Computed values

| Crystal | Symmetry | Functional | Calculated band gap [eV] |
|---|---|---|---|
| Mg2 S5 Zn3 | I4/mmm, #139 | r2SCAN | 0.66 |